Calculated properties

r²SCAN+rVV10 gives amorphous Zr50Ti39Nb11 oxide (remark: a learned potential made the glass) a density of 4.799 g/cm³, a Young's modulus of 121 GPa, a mean coordination of the cations of 6.20, a mean bond length of 2.052 Å and a formation energy of -3.42 eV/atom. HSE predicts that amorphous 26.7Al$_2$O$_3$·48.2SiO$_2$·19.8MgO·5.3Y$_2$O$_3$ (remark: a learned potential made the glass) has a computed gap with tail states of 5.45 eV.